With rev-vdW-DF2, we obtain for AlCpCl2 adsorbed on Al/Co-terminated CoAl(110) a shortest bond from adsorbate Al to surface Co of 2.34 Å, a shortest bond from adsorbate Al to surface Al of 2.62 Å, a shortest bond from adsorbate C to surface Co of 2.06 Å, a shortest bond from adsorbate C to surface Al of 2.28 Å, a shortest bond from adsorbate Cl to surface Co of 2.36 Å and a longest C-C bond length within the adsorbate of 1.52 Å.